## surface reaction NH3(ads) + F(ads) → NH2(ads) + HF(ads) on Co/Si-terminated CoSi(100)
harmonic transition-state theory on r2SCAN+rVV10//rev-vdW-DF2 results
remark: the same calculation in rev-vdW-DF2 missed its lab check on barriers; the slab's lower magnetic state isn't used
log10 of the forward rate coefficient in s⁻¹ per surface site at 200 °C, for unit coverages of the reactants: -1.0
log10 of the forward rate coefficient in s⁻¹ per surface site at 300 °C, for unit coverages of the reactants: 1.4
log10 of the forward rate coefficient in s⁻¹ per surface site at 400 °C, for unit coverages of the reactants: 3.1

## the reaction BN(C(CH3)(NCH3))(CH3)* → Me-amd* + B* on Ru(10-15), Me-amd: N,N'-dimethylacetamidinate
rev-vdW-DF2 results
remark: this method missed its lab check
activation barrier relative to the adsorbed reactant: 0.87 eV

## gaseous V(O)Me, name: methyloxovanadium
ωB97M-V//ωB97X-D3(BJ) results
remark: the singlet is spin-contaminated, so the true gap is probably about twice this
ΔE_elec(singlet − triplet): 0.39 eV

## Ti in place of Zr at the 180° domain wall on (010) in polar orthorhombic (Pca21) ZrO2, with the tetragonal pattern reversed and the polar layers in register, which is locally Pbca, charge 0, defect at (0, 0, 0) of the non-polar parent's cell, one defect per 54 Å² of wall
r2SCAN+rVV10 results
shortest titanium bond at the most stable domain-wall position: 1.86 Å
AIM charge of Ti (Bader partitioning) at its optimal site at the domain wall: 2.36 e
shortest bond length of Ti in the energetically favoured domain: 1.86 Å
Bader charge of Ti in its preferred domain: 2.36 e

## nitrided SiO2 film on the polar 4H-SiC surfaces, C atom (bonded to 1 C at 1.67 Å and 3 Si at 1.89 to 1.92 Å; 0.0 Å from the defect's centre; at the interface at the Si face (0001) of 4H-SiC) at a C dangling bond (backed by three Si, a C adatom over a second-layer C) (charge +1; at the interface at the Si face (0001) of 4H-SiC) in a stack
r2SCAN ΔSCF on HSE06 geometries results
remark: atoms' shifts narrowly missed their lab check; one small model of the interface
ΔE_B(C 1s) relative to the same atom in the defect-free system: 1.64 eV

## SiO2 (amorphous, 4.1 surface OH per nm²), Al atom (bonded to 3 C, and to O of the surface) of intact adsorbed AlEt3, θ = 0.69 nm⁻²
r2SCAN ΔSCF on r2SCAN+rVV10 geometries results
remark: its lab check passed, but had no case like this; one small patch, and a learned potential made the glass; the surface is metastable, as it has a lower form; its calibration, in a metal, may not carry over; at best metastable, as a reacted form is lower
Al 2p3/2 core-level binding energy (CLBE, from the surface's pre-adsorption vacuum level, aligned to one measured peak): 77.69 eV

## dissociative electron attachment to gas-phase SO(OH)2 yielding S(OH)2⁻ + O, parent molecule: sulfurous acid
PBE0-D3(BJ)//ωB97X-D3(BJ) results
remark: not checked against measurements
thermodynamic threshold energy at 0 K: 4.84 eV

## H-H bond scission in adsorbed H2 to give 2 H* on Mo(110) precovered by 5.3 Cl nm⁻², slab area 1.12 × 10⁻¹⁴ cm² per cell
r2SCAN+rVV10//rev-vdW-DF2 results
remark: not checked against measurements
energy of reaction with all species adsorbed separately: -1.12 eV

## atomic O adsorbed on Ge(110), with one H on each top Ge atom, coverage 0.74 per nm², reacted: OH (with H from the surface, on Ge)
RPBE-D3//r2SCAN+rVV10 results
remark: not checked against measurements; other products may be lower
ΔE_ads, reactive, from the gas phase (exothermic < 0): -5.28 eV

## clean (111) surface of copper, surface Cu atom (bonded to 9 Cu, and to Al of the adsorbate; level with the adsorbate-free surface's top heavy atom) beside reacted AlH3(NMe3) (split into C3H11AlN (on Cu) and H (on Cu)), θ = 1.14 nm⁻²
r2SCAN ΔSCF on r2SCAN+rVV10 geometries results
remark: its lab check passed, but had no case like this; other products may be lower
Cu 2p3/2 core-level binding energy relative to E_F (calibrated against one experimental peak): 932.82 eV
copper 2p3/2 core-electron binding energy shift (ΔCEBE) from the same level in the substrate: 0.02 eV
ΔBE_initial(Cu 2p3/2) vs. substrate peak: -0.01 eV
final-state (screening) contribution to the Cu 2p3/2 binding energy shift from the substrate line: 0.03 eV

## SiH adsorbate on Mo3Si(110), Si-terminated
rev-vdW-DF2 results
remark: this method missed its lab check; some starts fell apart, so it may be short-lived
E_form using SiH4 gas and H2 gas as references: -0.68 eV

## single interstitial Sc atom in a-Al2O3, net charge 0, mean of per-cell minimum-energy sites
DFT (r2SCAN) results
remark: not checked against measurements; a learned potential made the glass; charge or spin leaves the guest in some cells; the glass settled further in some cells
solution energy with bulk scandium as the reference state: 0.85 eV
dissolution energy with respect to a free Sc atom: -3.16 eV